DFT results

When RbIO4 (tetragonal, I41/a) is measured, the density is 3.918 g/cm³ (given as specific gravity). Calculations on scheelite-type RbIO4 (nonmagnetic calculation) with r2SCAN+rVV10 yield a density of 4.16 g/cm^3 and a cohesion energy of 3.08 eV/atom.
Calculations on the (100) orthorhombic Ba3YBi3 surface (Cmce) with r2SCAN+rVV10 yield a surface formation energy of 0.43 J m-2.
With DFT (r2SCAN), we obtain for the (001) orthorhombic NaMgSF surface (Pnma) a surface formation energy of 0.29 J m-2.
Calculations on MgAgAs-type HoPdSb with DFT (r2SCAN) yield a compression modulus of 99 GPa.
With DFT (r2SCAN), we obtain for tetragonal Ti6ReO14 (P-421m) a net magnetic moment μ of 0.00 μB/atom.
Calculations on monoclinic ordered In0.2Al0.8As (P21) (start: r²SCAN) with GW (G0W0@r2SCAN) yield a calculated E_g of 2.52 eV.
Calculations on orthorhombic ThRh2As (Pnma) with hybrid DFT (HSE06) yield a calculated E_g of 0.00 eV.
Calculations on orthorhombic Zr2Ni3Si5 (Ibam) with DFT (r2SCAN) yield a net magnetic moment μ of 0.00 μB/atom.
Calculations on the H_i defect in rhombohedral ordered Mg0.5Cd0.5Te (R3m) with r2SCAN, against HSE06's band edges yield an E_C − E_D of 1.04 eV, an acceptor CTL w.r.t. VBM of 1.12 eV, a deepest defect energy level (above the VBM or below the CBM, whichever is closer) of 1.04 eV and an E_f(H_i⁺, E_F = E_VBM) of 0.98 eV.
With r2SCAN+U, we obtain for trigonal LiGdMg2Mo6O16 (P3m1) a density of 5.74 g/cm^3 and an energy above the lowest-energy combination of other phases of 100 meV/atom.
With DFT (r2SCAN), we obtain for hexagonal Hf19C12Te5 (P-62m) a compression modulus of 164 GPa.
Calculations on the (201) tetragonal GaAlTeO6 surface (P42nm) with DFT (r2SCAN) yield a surface formation energy of 1.56 J m-2.
With r2SCAN+rVV10, we obtain for the (0001) rhombohedral KGdO2 surface (R-3m) a surface formation energy of 0.88 J m-2.
With DFT (r2SCAN), we obtain for UReB4 (P-6m2) a calculated E_g of 0.00 eV.
With hybrid DFT (HSE06), we obtain for tetragonal Ag2ZnSiTe4 (I-4) a mean atomic volume of 30.1 Å³ per atom.
Calculations on rhombohedral Zr6Tc3Ni13Si7 (R3m) with DFT (r2SCAN) yield a mean atomic volume of 13.2 Å³ per atom.